Calculated properties

At the r²SCAN level, In2Si2O7 (indium pyrosilicate) (C2/m) (-1% [001] uniaxial strain) shows a minimum optical phonon frequency ω_min at the Γ point (imaginary modes negative) of 109.0 cm⁻¹.

According to GGA-PBEsol, GaAl3As3P (Pmm2) has a minimum optical phonon frequency ω_min at the Γ point (imaginary modes negative) of 72.51 cm⁻¹, a lattice thermal conductivity at 300 K, averaged over x, y and z of 29.26 W m⁻¹ K⁻¹ and a κl,avg (300 K, no isotope scattering) of 29.51 W m⁻¹ K⁻¹.

At the PET-MAD-S 1.6+D3(BJ) (machine-learned potential) level, BiSAt (P2_1/m) (+1.5% [100] uniaxial strain) shows a minimum optical phonon frequency ω_min at the Γ point (imaginary modes negative) of 37.05 cm⁻¹.

According to HSE06+D3, SeP2O6F2 (P-3) has a minimum optical phonon frequency ω_min at the Γ point (imaginary modes negative) of -82.71 cm⁻¹.